Simulation summary

At the HSEsol level, the (110) surface of Co2Ni3 [I4/mmm] (3.4 Å film) (remark: doubtful: the run may have ended in a false, metastable or unconverged electronic or spin state) shows a magnetic moment per atom of 1.27 Bohr magnetons per atom.

According to DFT (PBEsol), the (010) facet of zirconium iron silicide Zr₂FeSi₂ [C2/m] (7.7 Å film) has a magnetic moment per atom of 0.23 Bohr magnetons per atom.